Computed values

PET-OMat-S (machine-learned potential) run on Ta5As2P3 (P-6m2) (remark: without LO-TO splitting) finished: ω_max(Γ) = 395 cm^-1
r2SCAN+D3(BJ) run on Br8 Mg1 Pb2 Zn1 (C2/m), uniaxial [010] strain of -4.5% (remark: without LO-TO splitting) finished: ω_max(Γ) = 244 cm^-1
DFT-r2SCAN run on Br6 Ni1 Pd1 (R-3) (remark: not the ground state; without LO-TO splitting) finished: ω_max(Γ) = 226 cm^-1
DFT-PBEsol run on In4C3 (R-3m) (remark: without LO-TO splitting) finished: ω_max(Γ) = 538 cm^-1
DFT-HSE06 run on Pb1 Sc3 (P63/mmc) (remark: without LO-TO splitting) finished: ω_max(Γ) = 242 cm^-1
PET-OMat-S+D3(BJ) (machine-learned potential) run on K1 Nb1 Te2 (P63/mmc) (remark: without LO-TO splitting) finished: ω_max(Γ) = 265 cm^-1
DFT-r2SCAN run on C1 Si3 Sn2 (Imm2), under biaxial strain of +1.5% in the (100) plane (remark: without LO-TO splitting) finished: ω_max(Γ) = 508 cm^-1
DFT (LDA) run on Bi1 F5 N2 (Immm), under +3.6% shear between [010] and [100] (remark: doubtful: it relaxed to a cell whose proportions differ from the given one's by over 8%; without LO-TO splitting) finished: ω_max(Γ) = 2302 cm^-1
DFT-HSE06 run on Al1 Pd3 Zn2 (Cmmm), at the lattice parameters of Cu3Zn2Al (remark: without LO-TO splitting) finished: ω_max(Γ) = 332 cm^-1
WC run on CuAlSe2 (copper aluminium diselenide) (P42/m) (remark: without LO-TO splitting) finished: ω_max(Γ) = 427 cm^-1
DFT-PBEsol run on PtSiS (Pca21), at 5 GPa (remark: without LO-TO splitting) finished: ω_max(Γ) = 459 cm^-1
DFT-HSE06 run on Co2 La1 Rh1 (R-3m) (remark: without LO-TO splitting) finished: ω_max(Γ) = 246 cm^-1